{"formula": "Si_Cu substitutional defect at the Σ5(210)[001] STGB in fcc Cu", "case": "one Si atom per 0.14 nm² of boundary, pulled along its normal at 0 K with the lateral lattice held, 30-site bicrystal 3.6 Å across at its narrowest with boundaries 12 Å apart", "xc": "r2SCAN", "average transverse stress at the maximum normal stress, tensile positive [GPa]": 10.6, "τb at peak σn [GPa]": 0.0}
{"formula": "(20-21)/[1-210] STGB of close-packed hexagonal Ru", "case": "pulled along its normal at 0 K with the lateral lattice held, 44-site bicrystal 2.7 Å across at its narrowest with boundaries 13 Å apart, 450 eV cutoff", "xc": "r2SCAN", "average transverse stress at the maximum normal stress, tensile positive [GPa]": 16.2, "τb at peak σn [GPa]": 0.6}